P2Pd6Pt9Ru [C2/m] | a learned potential, on a structure that the potential relaxed and DFT didn't | MLIP-relaxed volume (no DFT relaxation) 14.49 A^3/atom | E_f (MLIP energy and geometry, not DFT-relaxed) -0.186 eV per atom | ML-potential decomposition energy (negative if stable, structure relaxed by the potential and not by DFT) 52 meV atom⁻¹
Li3Mg4Pt2Sr [R-3m] | a learned potential, on a structure that the potential relaxed and DFT didn't | MLIP-relaxed volume (no DFT relaxation) 19.28 A^3/atom | E_f (MLIP energy and geometry, not DFT-relaxed) -0.404 eV per atom | ML-potential decomposition energy (negative if stable, structure relaxed by the potential and not by DFT) 65 meV atom⁻¹